First-principles data

Calculations on the Ag_Zr defect in ferroelectric orthorhombic ZrO2 with r²SCAN with HSE06 band edges yield a highest stable defect charge state of 1 e and a minimum stable charge state of -3 e.